Relaxed structures from a DFT study of an adlayer of CH3 on Al-terminated Ni2Al3(10-11)

They can include metastable forms and reference structures, such as a clean host or a free molecule. Learned potentials proposed many of the starting structures, and made any amorphous part.

A slab (Al60C13H39Ni30), relaxed in rev-vdW-DF2 with the first 50 atoms held:
142
Lattice="11.7163 0 0 -5.5533 10.3166 0 0 0 25" pbc="T T F"
Al 5.361 1.13 6
Al 1.908 3.193 6
Al -1.546 5.256 6
Al 6.716 7.32 6
Al 3.262 9.383 6
Al 2.685 0.572 6.107
Al 8.154 1.882 6.054
Al -0.769 2.635 6.107
Al 4.7 3.946 6.054
Al 7.493 4.698 6.107
Al 1.246 6.009 6.054
Al 4.039 6.762 6.107
Al -2.208 8.072 6.054
Al 0.585 8.825 6.107
Al 6.055 10.136 6.054
Ni 9.837 0.777 7.418
Ni 6.383 2.841 7.418
Ni 2.929 4.904 7.418
Ni -0.524 6.967 7.418
Ni -3.978 9.031 7.418
Ni 7.162 0.221 7.528
Ni 3.708 2.284 7.528
Ni 0.254 4.348 7.528
Ni -3.2 6.411 7.528
Ni 5.063 8.474 7.528
Al 2.598 0.427 8.839
Al -0.856 2.49 8.839
Al 7.407 4.553 8.839
Al 3.953 6.617 8.839
Al 0.499 8.68 8.839
Al 5.391 1.179 8.892
Al 8.184 1.932 8.946
Al 1.937 3.243 8.892
Al 4.73 3.995 8.946
Al -1.517 5.306 8.892
Al 1.276 6.059 8.946
Al 6.746 7.369 8.892
Al -2.178 8.122 8.946
Al 3.292 9.433 8.892
Al 6.085 10.185 8.946
Ni 7.074 0.074 10.257
Ni 3.62 2.138 10.257
Ni 0.166 4.201 10.257
Ni -3.287 6.264 10.257
Ni 4.975 8.328 10.257
Ni 0.945 1.582 10.366
Ni 9.207 3.645 10.366
Ni 5.753 5.708 10.366
Ni 2.299 7.771 10.366
Ni -1.155 9.835 10.366
Al 5.462 1.26 11.65
Al -2.223 7.937 11.642
Al 5.995 10.079 11.617
Al 2.622 0.505 11.699
Al 8.124 1.781 11.698
Al 4.628 3.869 11.701
Al 7.429 4.575 11.733
Al 1.2 5.917 11.72
Al 6.783 7.456 11.67
Al 0.508 8.692 11.691
Al -0.828 2.544 11.788
Al 1.967 3.311 11.779
Al -1.481 5.337 11.775
Al 3.979 6.661 11.763
Al 3.316 9.477 11.779
Ni -1.301 9.684 13.041
Ni -3.839 9.105 13.084
Ni 9.842 0.802 13.24
Ni 0.868 1.451 13.163
Ni 6.448 2.918 13.206
Ni 9.134 3.473 13.189
Ni 5.657 5.561 13.159
Ni -0.458 7.023 13.222
Ni 2.249 7.686 13.19
Ni 2.947 5 13.252
Al 5.342 1.109 14.24
Al 6.787 7.361 14.291
Al 6.022 9.888 14.315
Al 0.51 8.894 14.392
Al 1.822 3.313 14.515
Al -1.421 5.154 14.478
Al 2.639 0.523 14.586
Al 4.655 3.777 14.633
Al 7.468 4.718 14.568
Al -2.222 7.934 14.598
Al 3.272 9.402 14.595
Al 8.082 1.906 14.719
Al 4.018 6.572 14.68
Al -0.825 2.309 14.753
Al 1.223 6.201 14.794
C 6.316 8.575 16.016
C 0.266 10.069 16.083
H 5.467 0.79 16.264
C -1.313 4.691 16.44
H -4.385 8.348 16.371
H 6.187 9.615 16.386
C 1.744 3.674 16.501
C 7.327 5.306 16.499
H -0.546 9.463 16.505
C 2.618 0.606 16.606
C -0.616 1.607 16.628
C 4.86 3.189 16.555
H 7.052 6.355 16.64
C -2.195 7.854 16.617
H 5.581 8.004 16.582
C 3.269 9.374 16.617
C 8.002 2.147 16.726
H 5.897 2.886 16.698
H -2.04 3.912 16.678
H 1.534 4.719 16.731
C 4.153 6.33 16.669
C 1.046 6.797 16.719
H 1.147 9.993 16.72
H 10.415 0.77 16.785
H 0.405 1.243 16.765
H 4.24 2.318 16.793
H -0.344 4.363 16.803
H 0.779 7.858 16.795
H 2.755 3.499 16.867
H 3.48 5.514 16.945
H 8.511 0.026 17.008
H 2.35 1.599 16.961
H 7.79 3.188 16.975
H 6.528 4.722 16.965
H -1.582 5.594 16.994
H 5.157 6.028 16.969
H -2.87 7.087 17.008
H -1.193 7.571 16.95
H 2.577 8.62 16.997
H -3.671 10.228 17.029
H 3.579 0.357 17.066
H 1.062 3.067 17.095
H 8.236 5.146 17.079
H -2.452 8.782 17.128
H 4.24 9.17 17.073
H 7.218 1.554 17.212
H 8.936 1.902 17.231
H 0.252 6.25 17.235
H 4.636 3.949 17.314
H 1.952 6.67 17.314
H 3.872 7.197 17.269
H -0.804 2.33 17.433

A slab (Al60C13H39Ni30), relaxed in rev-vdW-DF2 with the first 50 atoms held:
142
Lattice="11.7163 0 0 -5.5533 10.3166 0 0 0 25" pbc="T T F"
Al 5.361 1.13 6
Al 1.908 3.193 6
Al -1.546 5.256 6
Al 6.716 7.32 6
Al 3.262 9.383 6
Al 2.685 0.572 6.107
Al 8.154 1.882 6.054
Al -0.769 2.635 6.107
Al 4.7 3.946 6.054
Al 7.493 4.698 6.107
Al 1.246 6.009 6.054
Al 4.039 6.762 6.107
Al -2.208 8.072 6.054
Al 0.585 8.825 6.107
Al 6.055 10.136 6.054
Ni 9.837 0.777 7.418
Ni 6.383 2.841 7.418
Ni 2.929 4.904 7.418
Ni -0.524 6.967 7.418
Ni -3.978 9.031 7.418
Ni 7.162 0.221 7.528
Ni 3.708 2.284 7.528
Ni 0.254 4.348 7.528
Ni -3.2 6.411 7.528
Ni 5.063 8.474 7.528
Al 2.598 0.427 8.839
Al -0.856 2.49 8.839
Al 7.407 4.553 8.839
Al 3.953 6.617 8.839
Al 0.499 8.68 8.839
Al 5.391 1.179 8.892
Al 8.184 1.932 8.946
Al 1.937 3.243 8.892
Al 4.73 3.995 8.946
Al -1.517 5.306 8.892
Al 1.276 6.059 8.946
Al 6.746 7.369 8.892
Al -2.178 8.122 8.946
Al 3.292 9.433 8.892
Al 6.085 10.185 8.946
Ni 7.074 0.074 10.257
Ni 3.62 2.138 10.257
Ni 0.166 4.201 10.257
Ni -3.287 6.264 10.257
Ni 4.975 8.328 10.257
Ni 0.945 1.582 10.366
Ni 9.207 3.645 10.366
Ni 5.753 5.708 10.366
Ni 2.299 7.771 10.366
Ni -1.155 9.835 10.366
Al 8.067 1.791 11.677
Al -0.822 2.495 11.7
Al 4.645 3.855 11.744
Al 7.404 4.552 11.676
Al -1.487 5.399 11.654
Al 1.201 5.885 11.68
Al 3.992 6.652 11.73
Al -2.285 8.005 11.723
Al 0.49 8.678 11.663
Al 3.322 9.52 11.654
Al 6.011 10.035 11.718
Al 2.612 0.475 11.777
Al 5.423 1.229 11.791
Al 1.977 3.293 11.776
Al 6.797 7.42 11.797
Ni 9.156 3.482 13.033
Ni 2.201 7.577 13.047
Ni 9.83 0.895 13.193
Ni 0.851 1.431 13.193
Ni 3.012 5.014 13.245
Ni 5.722 5.64 13.176
Ni -0.482 7.051 13.199
Ni -1.236 9.752 13.181
Ni 6.435 2.917 13.267
Ni -3.938 9.088 13.277
Al -1.548 5.262 14.246
Al 3.25 9.371 14.233
Al 0.654 8.855 14.339
Al 7.596 4.723 14.355
Al -0.767 2.626 14.538
Al 2.047 3.201 14.457
Al 5.253 1.232 14.555
Al 3.949 6.766 14.638
Al 6.689 7.419 14.618
Al 2.488 0.418 14.741
Al 8.146 1.894 14.674
Al 1.151 5.95 14.671
Al -2.086 8.085 14.728
Al 5.869 10.087 14.678
Al 4.871 4.079 14.792
C 8.8 5.155 16.001
C 1.798 9.23 16.002
H -1.84 5.05 16.248
H 2.84 9.533 16.229
C 2.61 3.244 16.385
H 1.743 8.21 16.393
C -0.504 3.018 16.496
H 8.41 4.238 16.474
C 5.157 0.955 16.56
H 3.524 2.695 16.583
H 2.812 4.283 16.643
H 8.467 6.012 16.574
C 6.879 7.421 16.635
H 1.224 9.892 16.647
C 5.184 10.098 16.584
C 2.095 0.33 16.701
H 10.03 0.608 16.683
C 8.171 1.974 16.694
H 0.304 3.723 16.65
C 5.448 4.165 16.715
C 0.798 5.971 16.675
C 3.826 6.814 16.656
C -1.589 8.067 16.684
H 6.404 4.694 16.829
H -0.51 8.254 16.779
H 4.64 9.172 16.806
H -0.66 10.235 16.776
H 1.32 1.062 16.931
H -0.265 5.793 16.876
H -3.836 7.742 16.935
H -3.865 9.662 16.94
H 6.117 1.184 17.021
H -0.236 2.087 17.009
H -1.366 3.432 17.02
H 3.147 6.034 17.01
H 4.431 1.564 17.094
H 9.131 2.304 17.087
H 7.412 2.672 17.067
H 1.864 2.851 17.076
H 5.6 3.159 17.106
H 6.677 6.461 17.119
H 4.798 6.619 17.099
H 3.465 7.751 17.087
H 6.186 8.142 17.068
H 7.982 1.015 17.186
H 1.345 5.21 17.241
H 1.02 6.921 17.175
H -1.752 7.107 17.186
H -2.095 8.829 17.281
H 2.935 0.523 17.371
H 4.736 4.659 17.38
H 5.933 10.205 17.376

A slab (Al60C14H42Ni30), relaxed in rev-vdW-DF2 with the first 50 atoms held:
146
Lattice="11.7163 0 0 -5.5533 10.3166 0 0 0 25" pbc="T T F"
Al 5.361 1.13 6
Al 1.908 3.193 6
Al -1.546 5.256 6
Al 6.716 7.32 6
Al 3.262 9.383 6
Al 2.685 0.572 6.107
Al 8.154 1.882 6.054
Al -0.769 2.635 6.107
Al 4.7 3.946 6.054
Al 7.493 4.698 6.107
Al 1.246 6.009 6.054
Al 4.039 6.762 6.107
Al -2.208 8.072 6.054
Al 0.585 8.825 6.107
Al 6.055 10.136 6.054
Ni 9.837 0.777 7.418
Ni 6.383 2.841 7.418
Ni 2.929 4.904 7.418
Ni -0.524 6.967 7.418
Ni -3.978 9.031 7.418
Ni 7.162 0.221 7.528
Ni 3.708 2.284 7.528
Ni 0.254 4.348 7.528
Ni -3.2 6.411 7.528
Ni 5.063 8.474 7.528
Al 2.598 0.427 8.839
Al -0.856 2.49 8.839
Al 7.407 4.553 8.839
Al 3.953 6.617 8.839
Al 0.499 8.68 8.839
Al 5.391 1.179 8.892
Al 8.184 1.932 8.946
Al 1.937 3.243 8.892
Al 4.73 3.995 8.946
Al -1.517 5.306 8.892
Al 1.276 6.059 8.946
Al 6.746 7.369 8.892
Al -2.178 8.122 8.946
Al 3.292 9.433 8.892
Al 6.085 10.185 8.946
Ni 7.074 0.074 10.257
Ni 3.62 2.138 10.257
Ni 0.166 4.201 10.257
Ni -3.287 6.264 10.257
Ni 4.975 8.328 10.257
Ni 0.945 1.582 10.366
Ni 9.207 3.645 10.366
Ni 5.753 5.708 10.366
Ni 2.299 7.771 10.366
Ni -1.155 9.835 10.366
Al 5.392 1.337 11.608
Al 8.21 1.84 11.559
Al 7.401 4.55 11.634
Al 6.011 10.056 11.603
Al 2.601 0.42 11.706
Al 4.616 3.897 11.684
Al 1.201 5.906 11.726
Al -2.235 7.937 11.668
Al 0.484 8.62 11.689
Al -0.8 2.518 11.797
Al 1.974 3.282 11.775
Al -1.502 5.343 11.806
Al 3.95 6.664 11.755
Al 6.784 7.409 11.76
Al 3.364 9.433 11.766
Ni -1.21 9.635 13.037
Ni 6.547 2.9 13.143
Ni 5.622 5.553 13.125
Ni 0.838 1.359 13.169
Ni 9.194 3.472 13.187
Ni 2.96 4.987 13.24
Ni -0.472 6.993 13.247
Ni 2.221 7.701 13.236
Ni -3.84 9.063 13.191
Ni 9.674 0.802 13.293
Al 6.97 0.429 13.359
H 3.889 2.093 13.6
Al 7.576 4.798 14.263
Al 5.891 9.821 14.266
Al 1.538 3.437 14.418
Al 6.747 7.298 14.452
C 3.949 1.776 14.638
Al -1.289 5.053 14.571
Al -2.207 7.937 14.632
Al 4.826 3.835 14.742
Al 3.971 6.576 14.686
Al 0.413 8.739 14.673
Al -0.827 2.223 14.767
Al 1.23 6.121 14.781
Al 3.203 9.383 14.797
Al 2.481 0.374 14.851
Al 8.128 2.154 14.938
H 4.909 1.394 14.982
H 3.417 2.378 15.394
C 7.294 5.887 16.009
C 6.178 8.632 16.038
H 7.235 4.822 16.305
H 6.307 6.215 16.347
H 6.055 9.694 16.33
H 6.569 0.334 16.352
C 1.624 3.515 16.427
H -4.529 8.43 16.421
C 0.306 9.823 16.357
H -0.689 10.266 16.401
C -1.531 4.717 16.553
H 8.062 6.33 16.631
H 5.435 8.106 16.633
H 0.387 1.125 16.709
C -0.601 1.588 16.665
C 5.027 3.548 16.73
H -1.469 3.647 16.729
H 2.409 4.207 16.732
C 4.022 6.425 16.71
C 1.051 6.616 16.725
C -2.128 7.801 16.651
H 5.377 2.513 16.847
H 0.684 3.901 16.823
C 3.212 9.534 16.808
C 2.533 0.331 16.884
H 10.363 0.839 16.915
C 7.983 2.404 16.93
H 1.795 2.56 16.917
H 0.045 6.985 16.93
H -2.492 5.005 16.976
H 3.306 5.648 16.988
H -1.893 6.782 16.951
H 1.745 7.41 16.995
H -1.319 8.42 17.041
H 8.476 0.229 17.097
H 7.756 3.441 17.203
H 4.047 3.59 17.221
H -0.752 5.187 17.16
H 4.958 6.12 17.186
H 3.693 7.334 17.215
H -3.025 8.105 17.204
H -2.236 9.98 17.232
H 2.843 1.318 17.251
H 5.687 4.186 17.325
H 2.478 8.876 17.277
H 0.473 9.248 17.277
H 4.174 9.335 17.287
H 7.181 1.8 17.372
H 8.914 2.158 17.449
H 1.243 5.785 17.412
H 1.641 0.038 17.452
H -0.599 2.327 17.475

A slab (Al60C14H42Ni30), relaxed in rev-vdW-DF2 with the first 50 atoms held:
146
Lattice="11.7163 0 0 -5.5533 10.3166 0 0 0 25" pbc="T T F"
Al 5.361 1.13 6
Al 1.908 3.193 6
Al -1.546 5.256 6
Al 6.716 7.32 6
Al 3.262 9.383 6
Al 2.685 0.572 6.107
Al 8.154 1.882 6.054
Al -0.769 2.635 6.107
Al 4.7 3.946 6.054
Al 7.493 4.698 6.107
Al 1.246 6.009 6.054
Al 4.039 6.762 6.107
Al -2.208 8.072 6.054
Al 0.585 8.825 6.107
Al 6.055 10.136 6.054
Ni 9.837 0.777 7.418
Ni 6.383 2.841 7.418
Ni 2.929 4.904 7.418
Ni -0.524 6.967 7.418
Ni -3.978 9.031 7.418
Ni 7.162 0.221 7.528
Ni 3.708 2.284 7.528
Ni 0.254 4.348 7.528
Ni -3.2 6.411 7.528
Ni 5.063 8.474 7.528
Al 2.598 0.427 8.839
Al -0.856 2.49 8.839
Al 7.407 4.553 8.839
Al 3.953 6.617 8.839
Al 0.499 8.68 8.839
Al 5.391 1.179 8.892
Al 8.184 1.932 8.946
Al 1.937 3.243 8.892
Al 4.73 3.995 8.946
Al -1.517 5.306 8.892
Al 1.276 6.059 8.946
Al 6.746 7.369 8.892
Al -2.178 8.122 8.946
Al 3.292 9.433 8.892
Al 6.085 10.185 8.946
Ni 7.074 0.074 10.257
Ni 3.62 2.138 10.257
Ni 0.166 4.201 10.257
Ni -3.287 6.264 10.257
Ni 4.975 8.328 10.257
Ni 0.945 1.582 10.366
Ni 9.207 3.645 10.366
Ni 5.753 5.708 10.366
Ni 2.299 7.771 10.366
Ni -1.155 9.835 10.366
Al 1.229 5.972 11.645
Al 6.807 7.475 11.616
Al 5.953 10.073 11.607
Al 2.615 0.482 11.68
Al 5.459 1.231 11.71
Al 8.09 1.794 11.713
Al -0.871 2.492 11.73
Al 2 3.299 11.696
Al 4.672 3.863 11.686
Al 7.39 4.536 11.693
Al -2.209 7.914 11.654
Al 0.503 8.661 11.714
Al -1.473 5.329 11.816
Al 4.03 6.765 11.801
Al 3.268 9.472 11.836
Ni 3 5.06 13.024
Ni -1.334 9.631 13.039
Ni 0.81 1.431 13.059
Ni -3.869 9.13 13.071
Ni 9.146 3.487 13.174
Ni 5.596 5.523 13.245
Ni 9.772 0.83 13.274
Ni 6.46 2.969 13.297
Ni -0.344 6.879 13.401
Ni 2.198 7.644 13.405
Al 0.853 4.377 13.85
H 3.657 3.06 13.968
Al 6.68 7.427 14.197
Al 5.165 1.224 14.275
Al 5.985 9.967 14.299
H 2.359 2.133 14.399
Al 7.677 4.97 14.383
Al 0.447 9.014 14.369
Al -2.298 7.811 14.572
Al 2.601 0.285 14.74
C 3.454 2.265 14.716
Al -0.786 2.371 14.685
Al -1.481 5.15 14.749
Al 3.982 6.537 14.699
Al 3.228 9.442 14.666
Al 8.101 2.006 14.752
Al 5.611 3.93 15.398
Al 1.097 6.529 15.392
H 1.516 3.484 15.641
H 3.41 2.691 15.713
C 6.132 8.622 15.926
C 5.823 0.012 16
C 1.59 4.538 15.953
H 2.642 4.668 16.21
H 4.895 0.545 16.282
H 6.719 7.744 16.263
H -4.941 9.428 16.319
H 7.849 5.993 16.441
H 6.656 0.524 16.477
C 7.095 5.193 16.457
H 5.216 8.6 16.5
C -0.45 1.886 16.618
C -2.362 7.988 16.595
H 0.122 9.384 16.558
C 2.448 0.573 16.749
H -0.155 0.833 16.709
C 8.085 2.238 16.749
C 4.033 6.369 16.732
C 3.321 9.504 16.692
C -1.404 4.931 16.77
H 6.183 5.708 16.784
H 2.121 1.606 16.915
H 0.991 4.565 16.871
H 8.709 3.107 16.976
H -3.34 8.228 17.022
H -1.688 8.764 16.973
H 4.111 10.2 16.996
H 0.356 2.46 17.089
H -1.047 3.941 17.053
H 4.196 5.344 17.071
H -2.049 7.049 17.054
H 3.533 8.535 17.145
H 3.424 0.481 17.247
H 10.375 2.003 17.24
H 7.091 2.437 17.16
C 4.923 3.286 17.203
H -0.723 5.653 17.226
H 3.083 6.667 17.183
H 4.808 6.969 17.221
H 2.399 9.847 17.164
H 8.495 1.399 17.312
H 5.093 2.208 17.332
H 7.397 4.513 17.256
H -2.37 5.072 17.261
C 0.913 7.246 17.272
H -3.77 10.253 17.346
H 3.853 3.442 17.402
H -0.109 7.562 17.512
H 1.576 8.084 17.506
H 5.473 3.793 18.011
H 1.164 6.437 17.978

A slab (Al60C14H42Ni30), relaxed in rev-vdW-DF2 with the first 50 atoms held:
146
Lattice="11.7163 0 0 -5.5533 10.3166 0 0 0 25" pbc="T T F"
Al 5.361 1.13 6
Al 1.908 3.193 6
Al -1.546 5.256 6
Al 6.716 7.32 6
Al 3.262 9.383 6
Al 2.685 0.572 6.107
Al 8.154 1.882 6.054
Al -0.769 2.635 6.107
Al 4.7 3.946 6.054
Al 7.493 4.698 6.107
Al 1.246 6.009 6.054
Al 4.039 6.762 6.107
Al -2.208 8.072 6.054
Al 0.585 8.825 6.107
Al 6.055 10.136 6.054
Ni 9.837 0.777 7.418
Ni 6.383 2.841 7.418
Ni 2.929 4.904 7.418
Ni -0.524 6.967 7.418
Ni -3.978 9.031 7.418
Ni 7.162 0.221 7.528
Ni 3.708 2.284 7.528
Ni 0.254 4.348 7.528
Ni -3.2 6.411 7.528
Ni 5.063 8.474 7.528
Al 2.598 0.427 8.839
Al -0.856 2.49 8.839
Al 7.407 4.553 8.839
Al 3.953 6.617 8.839
Al 0.499 8.68 8.839
Al 5.391 1.179 8.892
Al 8.184 1.932 8.946
Al 1.937 3.243 8.892
Al 4.73 3.995 8.946
Al -1.517 5.306 8.892
Al 1.276 6.059 8.946
Al 6.746 7.369 8.892
Al -2.178 8.122 8.946
Al 3.292 9.433 8.892
Al 6.085 10.185 8.946
Ni 7.074 0.074 10.257
Ni 3.62 2.138 10.257
Ni 0.166 4.201 10.257
Ni -3.287 6.264 10.257
Ni 4.975 8.328 10.257
Ni 0.945 1.582 10.366
Ni 9.207 3.645 10.366
Ni 5.753 5.708 10.366
Ni 2.299 7.771 10.366
Ni -1.155 9.835 10.366
Al 1.194 5.946 11.596
Al 6.004 10.069 11.558
Al 8.081 1.808 11.693
Al -0.845 2.535 11.748
Al 1.974 3.332 11.662
Al 4.69 3.817 11.668
Al 7.409 4.556 11.67
Al 3.971 6.685 11.698
Al -2.234 7.955 11.692
Al 2.647 0.46 11.787
Al 5.423 1.196 11.823
Al -1.494 5.335 11.787
Al 6.789 7.431 11.756
Al 0.523 8.694 11.766
Al 3.318 9.476 11.793
Ni 0.756 1.367 13.122
Ni 3.07 4.963 13.079
Ni 5.614 5.617 13.108
Ni 9.766 0.886 13.206
Ni 6.447 2.942 13.237
Ni 9.182 3.54 13.202
Ni 2.209 7.605 13.171
Ni -3.893 9.104 13.22
Ni -1.161 9.592 13.152
Ni -0.505 6.94 13.253
H 4.336 2.299 14.162
Al 1.977 3.121 14.232
Al 5.713 9.737 14.154
Al 7.49 4.787 14.339
Al 1.203 5.656 14.266
Al 5.972 0.659 14.474
Al 6.734 7.305 14.463
H 3.759 0.917 14.597
Al -1.519 5.24 14.628
Al 3.88 6.706 14.598
Al 2.956 9.61 14.606
Al -0.785 2.315 14.713
Al -2.245 8.096 14.683
Al 8.142 2.09 14.809
Al 4.794 4.079 14.77
C 3.521 2.007 14.898
Al 0.554 8.298 14.873
Al 2.014 0.452 14.958
H 3.849 2.111 15.925
C 1.365 4.32 15.905
C 5.949 8.674 15.972
C 7.244 5.953 16.11
H 5.954 9.761 16.201
H 2.133 3.629 16.303
H 1.779 5.274 16.277
C 5.643 0.541 16.488
H 0.456 4.138 16.459
H 7.411 4.929 16.493
H 6.232 6.174 16.468
H 5.106 8.293 16.535
H 6.884 8.378 16.466
C 3.768 6.569 16.616
H 7.972 6.562 16.645
C 3.241 9.847 16.61
H 9.544 0.309 16.749
H 4.589 0.626 16.748
C -0.654 2.018 16.706
C 8.008 2.685 16.732
C -1.446 5.166 16.655
C -2.31 8.252 16.699
C 4.802 3.838 16.782
C 0.783 7.78 16.813
H -0.421 0.969 16.906
H 7.003 3.076 16.913
H 1.067 6.731 16.949
H 0.427 9.914 16.917
C 2.033 0.682 16.961
H 6.187 1.317 17.031
H 5.209 2.853 17.028
H 8.714 3.483 16.967
H -1.216 4.169 17.035
H 3.282 5.655 16.954
H -0.669 5.844 17.018
H 3.149 7.39 16.968
H -1.631 9.056 16.993
H 2.314 10.236 17.037
H -3.283 8.525 17.123
H 1.879 1.744 17.193
H 10.125 2.215 17.226
H 0.126 2.571 17.234
H 3.784 3.843 17.199
H -2.374 5.454 17.154
H 4.701 6.604 17.191
H -1.976 7.351 17.214
H 3.546 9.006 17.235
H 1.568 8.368 17.295
H 3.01 0.417 17.374
H 5.367 4.577 17.358
H -0.126 7.925 17.4
H 1.295 0.118 17.544
H 8.169 1.882 17.461

A slab (Al60C14H42Ni30), relaxed in rev-vdW-DF2 with the first 50 atoms held:
146
Lattice="11.7163 0 0 -5.5533 10.3166 0 0 0 25" pbc="T T F"
Al 5.361 1.13 6
Al 1.908 3.193 6
Al -1.546 5.256 6
Al 6.716 7.32 6
Al 3.262 9.383 6
Al 2.685 0.572 6.107
Al 8.154 1.882 6.054
Al -0.769 2.635 6.107
Al 4.7 3.946 6.054
Al 7.493 4.698 6.107
Al 1.246 6.009 6.054
Al 4.039 6.762 6.107
Al -2.208 8.072 6.054
Al 0.585 8.825 6.107
Al 6.055 10.136 6.054
Ni 9.837 0.777 7.418
Ni 6.383 2.841 7.418
Ni 2.929 4.904 7.418
Ni -0.524 6.967 7.418
Ni -3.978 9.031 7.418
Ni 7.162 0.221 7.528
Ni 3.708 2.284 7.528
Ni 0.254 4.348 7.528
Ni -3.2 6.411 7.528
Ni 5.063 8.474 7.528
Al 2.598 0.427 8.839
Al -0.856 2.49 8.839
Al 7.407 4.553 8.839
Al 3.953 6.617 8.839
Al 0.499 8.68 8.839
Al 5.391 1.179 8.892
Al 8.184 1.932 8.946
Al 1.937 3.243 8.892
Al 4.73 3.995 8.946
Al -1.517 5.306 8.892
Al 1.276 6.059 8.946
Al 6.746 7.369 8.892
Al -2.178 8.122 8.946
Al 3.292 9.433 8.892
Al 6.085 10.185 8.946
Ni 7.074 0.074 10.257
Ni 3.62 2.138 10.257
Ni 0.166 4.201 10.257
Ni -3.287 6.264 10.257
Ni 4.975 8.328 10.257
Ni 0.945 1.582 10.366
Ni 9.207 3.645 10.366
Ni 5.753 5.708 10.366
Ni 2.299 7.771 10.366
Ni -1.155 9.835 10.366
Al 7.392 4.529 11.629
Al 1.192 5.941 11.606
Al 6.006 10.056 11.579
Al 8.084 1.795 11.692
Al -0.846 2.519 11.738
Al 1.971 3.323 11.694
Al 4.674 3.833 11.675
Al 3.965 6.678 11.701
Al 6.798 7.426 11.744
Al -2.226 7.959 11.688
Al 2.655 0.476 11.781
Al 5.413 1.218 11.811
Al -1.498 5.336 11.775
Al 0.512 8.708 11.775
Al 3.319 9.47 11.793
Ni 0.779 1.37 13.114
Ni 3.058 4.956 13.117
Ni 5.611 5.629 13.101
Ni 9.763 0.868 13.206
Ni 6.475 2.958 13.243
Ni 9.182 3.526 13.177
Ni -0.504 6.943 13.235
Ni 2.215 7.615 13.153
Ni -3.875 9.104 13.192
Ni -1.203 9.628 13.184
H 4.166 2.4 14.112
Al 7.559 4.872 14.242
Al 5.799 9.844 14.232
Al 1.862 3.157 14.296
Al 1.216 5.707 14.314
Al 5.931 0.763 14.437
Al 6.714 7.364 14.43
Al -1.475 5.211 14.601
Al 3.869 6.694 14.615
Al 2.978 9.625 14.603
Al -0.811 2.348 14.662
Al -2.23 8.059 14.7
Al 2.307 0.454 14.844
Al 4.955 4.104 14.823
Al 0.544 8.407 14.767
Al 8.135 2.16 14.864
C 3.516 2.193 14.99
H 4.008 1.334 15.483
H 3.587 2.874 15.848
C 7.269 6.042 16.005
C 6.044 8.728 15.997
C 1.368 4.287 16.052
H 7.332 4.977 16.298
H 5.951 9.79 16.304
H 1.156 5.332 16.367
H 6.272 6.296 16.381
H 7.035 8.488 16.397
C 5.608 0.544 16.45
H 2.347 4.106 16.513
H 0.324 1.27 16.644
C -0.631 1.787 16.582
H 0.611 3.719 16.595
C -1.547 4.951 16.61
H 8.024 6.542 16.603
C 3.808 6.639 16.637
H 5.277 8.213 16.566
C 3.125 9.736 16.634
H -0.678 10.072 16.607
C 0.658 7.742 16.659
C -2.278 8.095 16.736
H 10.301 1.062 16.81
C 8.043 2.59 16.845
H -1.497 3.885 16.811
H -0.112 6.987 16.811
H 1.629 7.274 16.832
H 6.525 0.213 16.938
H 8.464 0.454 16.909
C 2.259 0.585 16.889
C 5.047 3.972 16.851
H 5.25 1.42 16.999
H 3.125 5.855 16.981
H 3.437 7.583 17.034
H 5.556 3.033 17.077
H 7.82 3.64 17.065
H -2.476 5.28 17.076
H -1.55 8.802 17.137
H 2.373 9.13 17.14
H 4.086 9.499 17.094
H 2.102 1.645 17.15
H -0.733 5.42 17.171
H 4.747 6.438 17.162
H -2.006 7.132 17.173
H -3.231 8.394 17.187
H 3.246 0.334 17.291
H 7.244 2.016 17.322
H 4.062 3.92 17.345
H 8.961 2.376 17.395
H -0.625 2.504 17.414
H 5.597 4.745 17.393
H 0.519 8.492 17.448
H 1.536 0.001 17.47
